{"compound": "B1 MgO with 4 substitutional Be on the Mg sublattice per 16-formula-unit supercell", "system": "one quasi-random cell, (001) film at -1% biaxial strain, space group P1, pseudocubic axes a ≤ b", "method": "PBEsol", "remark": "the same calculation in PBEsol on the r2SCAN+rVV10 structure missed its lab check", "ε∞ along a": 3.18, "ε∞ along b": 3.19, "ε∞ along c": 3.20}
{"compound": "glassy InGaZnO₄", "system": "O atom (bonded to 1 In, 1 Ga and 1 Zn; 2.71 Å from the defect) at an O vacancy holding one H (charge +1; as H on metal; the missing O was bonded to 1 Ga and 2 Zn; nearest metals Ga at 1.7 Å, Zn at 2.2 Å, Zn at 2.3 Å, Ga at 3.2 Å and Ga at 3.4 Å)", "method": "LAK on r²SCAN geometries", "remark": "such values missed their lab check; a learned potential made the glass", "¹⁷O C_Q [MHz]": 2.11}
{"compound": "aqueous cleavage of the Si-N bond of Si(NH2)2(OH)-NHSiH3 (a cluster model of silicon nitride) by HO2⁻ (keeping its O-O bond)", "system": "3 further explicit waters, etchant at 1 mol/L, associative path", "method": "ωB97M-V/SMD//B3LYP-D4", "remark": "this method missed its lab check; ωB97M-V's Si-N barriers are far below those from measured etch rates", "ΔG‡ at 25 °C (maximum rise in G from the reactants or any prior minimum) [kJ mol⁻¹]": 45.5, "decadic logarithm of the Eyring–Polanyi rate per bond in s⁻¹ at 25 °C with etchant at 1 mol dm⁻³": 4.8, "base-10 logarithm of the second-order rate constant per bond in L/(mol·s) from the Eyring equation at 25 °C and infinite dilution": 4.8}
{"compound": "a-GaZnO (Ga:Zn = 1:1)", "system": "O atom (neighbours Ga at 1.83 Å (which has 4 O), Zn at 1.94 Å (4 O), Zn at 2.02 Å (4 O); 3.4 Å from the defect) at an O vacancy (charge 0; the missing O was bonded to 1 Ga and 3 Zn; nearest metals Ga at 1.6 Å, Zn at 1.8 Å, Zn at 2.5 Å, Zn at 2.7 Å and Ga at 3.6 Å)", "method": "r²SCAN", "remark": "not checked against measurements; a learned potential made the glass; with the core hole its sign may differ", "initial-state ΔBE(O 1s) vs. the O mean in the defect-free film [eV]": -0.95, "initial-state O 1s core-level binding energy shift relative to the same atom in the defect-free structure [eV]": -0.42}
{"compound": "wurtzite GaN doped with 50% Sc on the cation sites", "system": "(0001) film at +2% biaxial strain, one quasi-random Ga24Sc24N48 cell", "method": "r²SCAN+rVV10", "remark": "not checked against measurements", "clamped static relative permittivity perpendicular to the c axis": 11.60, "static k value along c at fixed strain": 19.36}
{"compound": "gaseous HfCl", "system": "name: hafnium monochloride", "method": "ωB97X-D3(BJ)", "ZPVE [eV]": 0.024, "ω_harm [1/cm]": 384}
{"compound": "the fifth transition state in the aqueous cleavage of the Si-N bond of SiF3-N(SiH3)2 (a cluster model of silicon nitride) by water (helped by HF)", "system": "3 further explicit waters, etchant at 1 mol/L, associative path; at this point: Si-F breaks and 2 H transfers", "method": "ωB97M-V/SMD//B3LYP-D4", "Wiberg bond index (WBI) for the Si-N bond to the departing group": 0.46, "IAO charge on the central Si atom [e]": 1.97, "IAO partial charge of the leaving nitrogen atom [e]": -1.10}
{"compound": "a-Si₃N₄ with 4.3 F/nm² and 4.3 NH/nm²", "system": "tricarbonyl(trimethylenemethane)ruthenium adsorbed, 1.16 nm² cell, gas at 10 Pa", "method": "transition-state theory on rev-vdW-DF2//r²SCAN+rVV10", "remark": "not checked against measurements; one patch of a glass that a learned potential made; the slab has a lower form", "log10 θ_mol,eq (fractional, non-reactive) at 250 °C": -8.3}
{"compound": "m-HfO₂", "system": "F-H pair (F_O–Hᵢ), on the O site with 3 Hf neighbours at a mean 2.08 Å, net spin 1 μB at charge +1 and 0 μB at charge 0, in a metastable form at charge 0", "method": "HISS", "remark": "one charge is never the lowest (negative U)", "mass-weighted structural difference ΔQ = (Σ mi ΔR_i²)^½ between charge states +1 and 0 [amu^½ Å]": 2.36, "largest shift in atomic position between the relaxed +1 and 0 charge states [angstrom]": 0.12}
{"compound": "the reaction CH2NH2* → CHNH2* + H* on Al/Rh-terminated RhAl(110)", "method": "harmonic transition-state theory on rev-vdW-DF2", "remark": "this method missed its lab check on barriers", "log10(k1/s⁻¹), forward step, T = 200 °C": 7.5, "log10(k1/s⁻¹), forward step, T = 300 °C": 8.4, "log10(k1/s⁻¹), forward step, T = 400 °C": 9.1, "log10 of the reverse rate constant in s⁻¹ at 300 °C, per site at unit coverages": 7.0}
{"compound": "α-quartz SiO2(0001) with 9.7 F per nm²", "system": "etch step (*O)2SiF2 + CF4(g) → (*O)SiF3 + *OCF3 (CF4 breaking the Si-O back bond), 1.44 nm² cell", "method": "transition-state theory on RPBE//r²SCAN+rVV10", "remark": "r2SCAN+rVV10 missed its lab check on barriers", "base-10 logarithm of the reaction rate in s⁻¹ per unoccupied site, starting from the gaseous reactant at 1 Torr and 25 °C": -78.1, "base-10 logarithm of the reaction rate in s⁻¹ per unoccupied site, starting from the gaseous reactant at 1 Torr and 250 °C": -44.1, "base-10 logarithm of the reaction rate in s⁻¹ per unoccupied site, starting from the gaseous reactant at 1 Torr and 600 °C": -25.8}
{"compound": "the gas-phase ligand exchange Ni(CH2CHCH2)Cp + AlH3 → NiH(CH2CHCH2) + AlH2Cp", "method": "transition-state theory with Eckart tunneling on r²SCAN-D4//ωB97X-D3(BJ)", "remark": "not checked against measurements; in ωB97M-V at 300 °C it's limited by the products' separation, so only an upper bound; overstated, as the saddle lies below the reactants", "log10 of the high-pressure-limit rate constant (cm³ molecule⁻¹ s⁻¹) at 100 °C": -25.3, "log10 of the high-pressure-limit rate constant (cm³ molecule⁻¹ s⁻¹) at 200 °C": -21.5, "log10 of the high-pressure-limit rate constant (cm³ molecule⁻¹ s⁻¹) at 300 °C": -18.9, "log10 of the high-pressure-limit rate constant (cm³ molecule⁻¹ s⁻¹) at 400 °C": -17.1}
{"compound": "polar orthorhombic (Pca21) ZrO2 with Ca on 3.12% of the cation sites and compensating vacancies on 1.56% of the O sites", "system": "(111) film at -3% biaxial strain, one quasi-random Zr31CaO63 cell", "method": "r²SCAN+rVV10", "volume per cation [Å³]": 32.96, "average anion off-centering along the polar direction, relative to the fluorite sites [angstrom]": 0.289, "average in-plane stress (positive = tensile, negative = compressive) [GPa]": -12.1}
{"compound": "IrCl(CO)₃ adsorbate on IrSi(011) with Si termination, indexed with axes b < a < c", "method": "detailed balance with unit sticking on rev-vdW-DF2", "remark": "this method missed its lab check on binding energies; some starts fell apart, so it may be short-lived", "log10(k_des/s⁻¹) at 200 °C": -12.9, "log10(k_des/s⁻¹) at 300 °C": -7.5, "log10(k_des/s⁻¹) at 400 °C": -3.8}
{"compound": "dissociation of MoOBr* into MoO* and Br* on Si-terminated hexagonal MoSi₂(10-11)", "method": "harmonic transition-state theory on optB88-vdW//rev-vdW-DF2", "remark": "the same calculation in rev-vdW-DF2 missed its lab check on barriers; the surface itself rearranges", "log10(k1/s⁻¹), forward step, T = 200 °C": 1.1, "log10(k1/s⁻¹), forward step, T = 300 °C": 3.1, "log10(k1/s⁻¹), forward step, T = 400 °C": 4.5, "log10 of the reverse rate constant in s⁻¹ at 300 °C, per site at unit coverages": 5.9}
{"compound": "gas-phase bond fission of SeF₂ yielding SeF + F", "method": "ωB97M-V//ωB97X-D3(BJ)", "remark": "not checked against measurements", "ΔE_diss(0 K) [eV]": 3.54}
{"compound": "bare copper(111)", "system": "bis(ethylcyclopentadienyl)ruthenium adsorbed on a full inhibitor layer of 2,2,6,6-tetramethyl-3,5-heptanedione (enol) (bound by Hthd → C11H19O2* + ½ H2; 1.3 per nm²), less one molecule per cell,, 1.48 nm² cell", "method": "r²SCAN+rVV10", "remark": "not checked against measurements; the inhibitors move aside, over an unknown barrier", "non-dissociative adsorption energy (negative if bound) [eV]": -1.18}
{"compound": "bare ruthenium(0001)", "system": "reaction C4H7O* + H2O → butanal + OH* at a full inhibitor layer of butanal (bound by butanal → C4H7O* + ½ H2; 3.8 per nm²), 1.57 nm² cell, gas at 10 Pa", "method": "transition-state theory on optB88-vdW//r²SCAN+rVV10", "remark": "r2SCAN+rVV10 missed its lab check on layers' densities and losses", "log10 of the back-reaction rate constant in s⁻¹ at 250 °C": 11.4, "log10 of the reactive uptake coefficient at 250 °C": -5.9}
{"compound": "gaseous CoS2", "system": "name: cobalt disulfide", "method": "r²SCAN-D4//ωB97X-D3(BJ)", "remark": "not checked against measurements; a ground state's spin is unsure", "vertical ionization energy [eV]": 9.15, "adiabatic ionization energy (AIE) including structural rearrangement of the cation [eV]": 7.30, "E(neutral) − E(anion) with both at the neutral equilibrium geometry [eV]": 3.56, "adiabatic electron affinity [eV]": 3.62, "anion VDE [eV]": 3.64}
{"compound": "MgO", "space_group": "Fm-3m", "system": "Br on O's site", "method": "HSE06", "remark": "a further charge may be stable; this method missed its lab check", "upper limit of the stable charge-state range [e]": 1, "lowest thermodynamically stable charge state [e]": 0.00}
{"compound": "hydroxylated α-Al2O3(0001), with 15.3 bridging OH per nm²", "system": "band of the bend of OH bonded to two Al and Hf (mixed with the bend of OH bonded to two Al; the highest in wavenumber of 3 such; one mode per cell) at the reacting site after the step O-H* + O-HfCl3* → (O)2HfCl2* + HCl (earlier: HfCl4 binds at O-H and loses Cl as HCl), 1.4 nm² cell", "method": "r²SCAN+rVV10", "remark": "the product may have lower forms", "share of the assigned vibration in the band [%]": 61}
{"compound": "AlHF(a) → AlH(a) + F(a) on IrAl(110)-Al/Ir", "method": "harmonic transition-state theory on r²SCAN+rVV10//rev-vdW-DF2", "remark": "the same calculation in rev-vdW-DF2 missed its lab check on barriers", "log10 of the reverse rate constant in s⁻¹ at 300 °C, per site at unit coverages": 11.1}
{"compound": "bare rutile GeO2(110)", "system": "etch step HCl(g) → Cl (on 1 Ge) + H (on 1 O) (HCl splitting its H-Cl bond, starting over Ge and O), 1.07 nm² cell", "method": "HSE06-D3(BJ)//r²SCAN+rVV10", "remark": "sensitive to the slab's thickness", "theoretical Eg of the thin slab before reaction, surface states included [eV]": 3.49, "vacuum-aligned HOMO level of the starting slab [eV]": -9.17, "LUMO level of the slab before the etch step (E_vac = 0) [eV]": -5.68, "theoretical electronic band gap of the product-adsorbed thin slab, with surface states included [eV]": 3.54}
{"compound": "Au", "space_group": "Fm-3m", "system": "freestanding 0.62-nm-thick (100)-oriented thin film, 3 atomic layers, 300 K, current along [001]", "method": "PBEsol on rescaled r²SCAN geometries", "remark": "not checked against measurements", "ballistic conductance per width G/W at -0.2 eV relative to the Fermi level [G₀/nm]": 7.50, "ballistic conductance per width G/W at -0.1 eV relative to the Fermi level [G₀/nm]": 7.68, "ballistic conductance per width G/W at +0.1 eV relative to the Fermi level [G₀/nm]": 7.91, "ballistic conductance per width G/W at +0.2 eV relative to the Fermi level [G₀/nm]": 8.10}